DFT-PBEsol run on ZrNiO3 (R-3, no. 148) finished: effective mass of electrons = 2.01 m_e
hybrid DFT (HSE06) run on Ta2MoRh (P4/mmm) finished: calculated band gap Eg = 0.0 eV
DFT (r2SCAN) run on ordered Ga0.8Al0.2P0.8As0.2 (Imm2, no. 44) (remark: without LO-TO splitting) finished: highest-frequency Γ mode without LO–TO splitting = 456 cm^-1
r2SCAN+SOC run on MoZn2Al (P4/mmm) finished: DOS near EF (about ±0.2 eV) = 0.558 states/eV per atom, ⟨vF⟩ = 3.732 10⁵ m/s